{"formula": "amorphous InGaZnO4", "case": "Ga atom (bonded to 4 O; 2.92 Å from the defect) at an O vacancy holding one H (charge +1; as H on metal; the missing O was bonded to 1 In, 1 Ga and 1 Zn; nearest metals Zn at 1.9 Å, Ga at 2.0 Å, In at 2.2 Å, Ga at 2.6 Å and Ga at 2.9 Å)", "xc": "LAK on r²SCAN geometries", "remark": "such values missed their lab check; a learned potential made the glass", "C_Q(⁷¹Ga) [MHz]": -10.6}
{"formula": "amorphous InGaZnO_x (In/Ga/Zn molar ratio 1/3/2)", "case": "Ga atom (bonded to 4 O at 1.83 to 1.86 Å), defect-free, quenched sample 5", "xc": "LAK on r²SCAN geometries", "remark": "such values missed their lab check; a learned potential made the glass", "C_Q(⁷¹Ga) [MHz]": -10.7}
{"formula": "glassy Ga₂O₃", "case": "Ga atom (bonded to 4 O; 3.78 Å from the defect) at interstitial H (charge -1; as a hydroxyl; nearest metals Ga at 2.4 Å, Ga at 2.7 Å, Ga at 2.8 Å, Ga at 2.9 Å and Ga at 3.1 Å)", "xc": "LAK on r²SCAN geometries", "remark": "such values missed their lab check; a learned potential made the glass; metals trap two of the electrons, and in HSE06 such forms are almost never as stable as charge +1", "C_Q(⁷¹Ga) [MHz]": -12.2}
{"formula": "a-InGaO (In:Ga = 3:1)", "case": "Ga atom (bonded to 4 O; 3.82 Å from the defect) at an O vacancy holding one H (charge -1; as H on metal; the missing O was bonded to 4 In; nearest metals Ga at 1.6 Å, In at 2.2 Å, In at 2.3 Å, In at 2.6 Å and In at 3.7 Å)", "xc": "LAK on r²SCAN geometries", "remark": "such values missed their lab check; a learned potential made the glass; it may ionize in a larger cell; metals trap two of the electrons, and in HSE06 such forms are almost never as stable as charge +1", "C_Q(⁷¹Ga) [MHz]": 25.3}
{"formula": "amorphous InGaZnO_x (In/Ga/Zn molar ratio 1/1/2)", "case": "Ga atom (bonded to 5 O; to 4 O without the defect; 2.51 Å from the defect) at interstitial H (charge -1; as a hydroxyl; nearest metals Ga at 2.5 Å, In at 2.7 Å, Ga at 2.8 Å, In at 3.0 Å and Zn at 3.1 Å)", "xc": "LAK on r²SCAN geometries", "remark": "such values missed their lab check; a learned potential made the glass; the structure isn't a minimum in HSE06; metals trap two of the electrons, and in HSE06 such forms are almost never as stable as charge +1; includes a lasting rearrangement of the glass", "C_Q(⁷¹Ga) [MHz]": -25.8}
{"formula": "a-InGaO (In:Ga = 1:5)", "case": "Ga atom (bonded to 5 O; 3.52 Å from the defect) at interstitial H (charge +1; as a hydroxyl; nearest metals In at 2.4 Å, Ga at 2.5 Å, In at 2.6 Å, Ga at 3.0 Å and Ga at 3.4 Å)", "xc": "HSE06 on r²SCAN geometries", "remark": "such values missed their lab check; a learned potential made the glass", "C_Q(⁷¹Ga) [MHz]": -13.0}
{"formula": "a-InGaO (In:Ga = 1:2)", "case": "Ga atom (with a share of the trapped electrons; neighbours O at 1.88, 1.97, 1.98 and 1.99 Å; nearest metal Ga at 2.72 Å; 1.74 Å from the defect) at an O vacancy (charge 0; the missing O was bonded to 1 In and 2 Ga; nearest metals Ga at 1.6 Å, Ga at 1.7 Å, In at 2.2 Å, In at 3.3 Å and Ga at 3.5 Å)", "xc": "DFT-r2SCAN", "remark": "such values missed their lab check; a learned potential made the glass", "C_Q(⁷¹Ga) [MHz]": 23.1, "electric field gradient asymmetry parameter": 0.78}
{"formula": "amorphous InGaZnO_x (In/Ga/Zn molar ratio 1/2/1)", "case": "Ga atom (bonded to 4 O; to 5 O without the defect; 2.37 Å from the defect) at an O vacancy holding one H (charge +1; as H on metal; the missing O was bonded to 1 In, 2 Ga and 1 Zn; nearest metals Zn at 1.9 Å, In at 2.0 Å, Ga at 2.4 Å, Ga at 2.9 Å and Ga at 3.2 Å)", "xc": "HSE06 on r²SCAN geometries", "remark": "such values missed their lab check; a learned potential made the glass; includes a lasting rearrangement of the glass", "C_Q(⁷¹Ga) [MHz]": 24.6}
{"formula": "a-GaZnO (Ga:Zn = 1:1)", "case": "Ga atom (bonded to 4 O; 3.83 Å from the defect) at an O vacancy (charge 0; the missing O was bonded to 1 Ga and 2 Zn; nearest metals Ga at 1.4 Å, Zn at 1.6 Å, Zn at 2.2 Å, Ga at 3.1 Å and Ga at 3.5 Å)", "xc": "HSE06 on r²SCAN geometries", "remark": "such values missed their lab check; a learned potential made the glass; the sign means little, as η is near 1", "C_Q(⁷¹Ga) [MHz]": 20.1}